Computed values

Q: What does r²SCAN give for a Ga atom (bonded to 4 O at 1.84 to 1.88 Å) in amorphous In-Ga-Zn oxide (In:Ga:Zn = 2:3:1) (defect-free, quenched sample 4) (remark: such values missed their lab check; a learned potential made the glass)?
A: The ⁷¹Ga quadrupolar coupling constant C_Q is 11.3 MHz and the EFG asymmetry parameter η is 0.11.

Task: estimate the LAK on r²SCAN geometries result for a Ga atom (bonded to 4 O; 3.75 Å from the defect) at interstitial H (charge -1; as a hydroxyl; nearest metals Ga at 2.4 Å, Zn at 2.5 Å, Ga at 2.8 Å, In at 2.8 Å and Zn at 3.0 Å) in amorphous In-Ga-Zn oxide (In:Ga:Zn = 1:4:1) (remark: such values missed their lab check; a learned potential made the glass; metals trap two of the electrons, and in HSE06 such forms are almost never as stable as charge +1).
Answer: ⁷¹Ga quadrupolar coupling constant C_Q 27.4 MHz

Q: What does LAK on r²SCAN geometries give for a Ga atom (with a share of the trapped electrons; neighbours O at 1.90, 1.92 and 1.98 Å; nearest metal In at 2.69 Å; 2.34 Å from the defect) at interstitial H (charge -1; as a hydroxyl; nearest metals Ga at 2.3 Å, In at 2.5 Å, Ga at 2.5 Å, In at 2.6 Å and In at 2.9 Å) in amorphous In-Ga-Zn oxide (In:Ga:Zn = 3:2:1) (remark: such values missed their lab check; a learned potential made the glass; metals trap two of the electrons, and in HSE06 such forms are almost never as stable as charge +1; includes a lasting rearrangement of the glass; the sign means little, as η is near 1)?
A: The ⁷¹Ga quadrupolar coupling constant C_Q is 24.3 MHz and the EFG asymmetry parameter η is 0.99.

Q: What does HSE06 on r²SCAN geometries give for a Ga atom (neighbours O at 1.83, 1.83, 1.85 and 1.89 Å; nearest metal Ga at 2.85 Å; 3.35 Å from the defect) at interstitial H (charge +1; as a hydroxyl; nearest metals Zn at 2.4 Å, Ga at 2.5 Å, Ga at 2.8 Å, Ga at 2.8 Å and Ga at 2.9 Å) in amorphous Ga-Zn oxide (Ga:Zn = 2:1) (remark: such values missed their lab check; a learned potential made the glass; includes a lasting rearrangement of the glass)?
A: The ⁷¹Ga quadrupolar coupling constant C_Q is 16.9 MHz and the EFG asymmetry parameter η is 0.84.

Task: estimate the LAK on r²SCAN geometries result for a Ga atom (bonded to 4 O; 3.70 Å from the defect) at an O vacancy (charge 0; the missing O was bonded to 1 In and 3 Ga; nearest metals Ga at 1.4 Å, In at 2.0 Å, Ga at 2.3 Å, Ga at 2.6 Å and Ga at 3.5 Å) in amorphous 1:2:1 indium-gallium-zinc oxide (remark: such values missed their lab check; a learned potential made the glass).
Answer: ⁷¹Ga quadrupolar coupling constant C_Q 9.5 MHz

Q: What does r²SCAN give for a Ga atom (neighbours O at 1.82, 1.88, 1.89 and 1.89 Å; nearest metal Ga at 3.02 Å; 2.87 Å from the defect) at interstitial H (charge +1; as a hydroxyl; nearest metals Ga at 2.4 Å, Ga at 2.5 Å, Zn at 2.6 Å, Zn at 2.7 Å and Ga at 2.9 Å) in amorphous 1:3:6 indium-gallium-zinc oxide (remark: such values missed their lab check; a learned potential made the glass)?
A: The ⁷¹Ga quadrupolar coupling constant C_Q is 9.7 MHz and the EFG asymmetry parameter η is 0.67.

Task: estimate the r²SCAN result for a Ga atom (bonded to 4 O; 3.10 Å from the defect) at an O vacancy with one H 3.7 Å away (charge -1; as H on metal; the missing O was bonded to 1 In and 2 Ga; the metals nearest to the vacant site are In at 1.5 Å, In at 2.0 Å, In at 2.4 Å, In at 3.3 Å and Ga at 3.3 Å) in non-crystalline In-Ga oxide of metal composition In:Ga = 1:1 (remark: such values missed their lab check; a learned potential made the glass; it may ionize in a larger cell; metals trap two of the electrons, and in HSE06 such forms are almost never as stable as charge +1).
Answer: ⁷¹Ga quadrupolar coupling constant C_Q -8.7 MHz and EFG asymmetry parameter η 0.80

Task: estimate the HSE06 on r²SCAN geometries result for a Ga atom (bonded to 4 O; 3.65 Å from the defect) at an O vacancy holding one H (charge +1; as H on metal; the missing O was bonded to 1 Ga and 3 Zn; nearest metals Ga at 1.8 Å, Zn at 2.3 Å, Zn at 2.4 Å, Zn at 2.5 Å and Zn at 3.6 Å) in non-crystalline Ga-Zn oxide of metal composition Ga:Zn = 1:2 (remark: such values missed their lab check; a learned potential made the glass; the sign means little, as η is near 1).
Answer: ⁷¹Ga quadrupolar coupling constant C_Q 18.5 MHz

Task: estimate the LAK on r²SCAN geometries result for a Ga atom (bonded to 4 O; 3.02 Å from the defect) at interstitial H (charge +1; as a hydroxyl; nearest metals Zn at 2.4 Å, Zn at 2.4 Å, Zn at 2.4 Å, Zn at 2.7 Å and Ga at 2.7 Å) in non-crystalline Ga-Zn oxide of metal composition Ga:Zn = 1:1 (remark: such values missed their lab check; a learned potential made the glass).
Answer: ⁷¹Ga quadrupolar coupling constant C_Q -15.8 MHz

Task: estimate the HSE06 on r²SCAN geometries result for a Ga atom (bonded to 4 O; 3.20 Å from the defect) at an O vacancy with one H 2.6 Å away (charge -1; as H on metal; the missing O was bonded to 2 In and 2 Zn; the metals nearest to the vacant site are In at 1.6 Å, In at 2.0 Å, Zn at 2.2 Å, Zn at 2.3 Å and Ga at 3.4 Å) in low-density a-InGaZnO$_{4}$ (ρ = 5.24 g/cm³) (remark: such values missed their lab check; a learned potential made the glass; metals trap two of the electrons, and in HSE06 such forms are almost never as stable as charge +1).
Answer: ⁷¹Ga quadrupolar coupling constant C_Q 26.5 MHz

Task: estimate the HSE06 on r²SCAN geometries result for a Ga atom (bonded to 5 O; 2.43 Å from the defect) at interstitial H (charge -1; as a hydroxyl; nearest metals Ga at 2.3 Å, Ga at 2.4 Å, Ga at 2.6 Å, Ga at 3.0 Å and In at 3.3 Å) in amorphous In-Ga oxide (In:Ga = 1:2) (remark: such values missed their lab check; a learned potential made the glass; metals trap two of the electrons, and in HSE06 such forms are almost never as stable as charge +1).
Answer: ⁷¹Ga quadrupolar coupling constant C_Q -11.1 MHz

Q: What does r²SCAN give for a Ga atom (bonded to 4 O at 1.80 to 1.90 Å) in amorphous 1:1:2 indium-gallium-zinc oxide (non-defective cell, melt-quench realization 7) (remark: such values missed their lab check; a learned potential made the glass; the sign means little, as η is near 1)?
A: The ⁷¹Ga quadrupolar coupling constant C_Q is 13.7 MHz and the EFG asymmetry parameter η is 0.90.

Q: What does HSE06 on r²SCAN geometries give for a Ga atom (bonded to 5 O; 3.06 Å from the defect) at an O vacancy holding one H (charge +1; as H on metal; the missing O was bonded to 1 In and 2 Ga; nearest metals Ga at 2.0 Å, In at 2.1 Å, Ga at 3.0 Å, Ga at 3.1 Å and Ga at 3.6 Å) in non-crystalline In-Ga oxide of metal composition In:Ga = 1:5 (remark: such values missed their lab check; a learned potential made the glass)?
A: The ⁷¹Ga quadrupolar coupling constant C_Q is -23.3 MHz.

Q: What does HSE06 on r²SCAN geometries give for a Ga atom (bonded to 4 O; 3.27 Å from the defect) at an O vacancy holding two H (charge 0; as two H on metals; the missing O was bonded to 1 Ga and 3 Zn; nearest metals Ga at 1.8 Å, Zn at 2.0 Å, Zn at 2.7 Å, Zn at 2.8 Å and Zn at 3.1 Å) in non-crystalline Ga-Zn oxide of metal composition Ga:Zn = 1:5 (remark: such values missed their lab check; a learned potential made the glass)?
A: The ⁷¹Ga quadrupolar coupling constant C_Q is -18.4 MHz.

Q: What does LAK on r²SCAN geometries give for a Ga atom (bonded to 4 O; 3.53 Å from the defect) (the higher in coupling of 2 such) at an O vacancy (charge +2; the missing O was bonded to 4 Ga; nearest metals Ga at 2.1 Å, Ga at 2.1 Å, Ga at 2.3 Å, Ga at 2.4 Å and Ga at 3.1 Å) in non-crystalline Ga$_{2}$O$_{3}$ (remark: such values missed their lab check; a learned potential made the glass)?
A: The ⁷¹Ga quadrupolar coupling constant C_Q is 16.4 MHz.

Task: estimate the LAK on r²SCAN geometries result for a Ga atom (bonded to 4 O; 3.25 Å from the defect) at an O vacancy holding one H (charge -1; as H on metal; the missing O was bonded to 3 Ga; nearest metals Ga at 1.6 Å, Ga at 1.7 Å, Ga at 2.2 Å, Ga at 3.2 Å and Ga at 3.3 Å) in non-crystalline Ga-Zn oxide of metal composition Ga:Zn = 5:1 (remark: such values missed their lab check; a learned potential made the glass; metals trap two of the electrons; the sign means little, as η is near 1).
Answer: ⁷¹Ga quadrupolar coupling constant C_Q -18.9 MHz